Computed values

## SiO2 on Si(001) (model 3), regular Si-Si bond with added F (charge -1; 0.4 Å into the Si from the interface; nearest its centre are Si at 0.7 Å, O at 1.1 Å and O at 1.9 Å) in a stack
PBEsol on HSE06 geometries results
remark: atoms' shifts narrowly missed their lab check; one small model of the interface; the passivant doesn't stay bonded at the defect; the named bond stays whole, and another breaks
defect-induced initial-state Si 2p core-level shift for one atom 0.7 Å from the defect center: -0.26 eV
defect-induced initial-state O 1s core-level shift for one atom 1.1 Å from the defect center: -0.29 eV
defect-induced initial-state O 1s core-level shift for one atom 1.9 Å from the defect center: -0.31 eV
defect-induced initial-state Si 2p core-level shift for one atom 2.4 Å from the defect center: -0.67 eV
defect-induced initial-state Si 2p core-level shift for one atom 2.9 Å from the defect center: -0.25 eV
defect-induced initial-state Si 2p core-level shift for one atom 3.2 Å from the defect center: -1.38 eV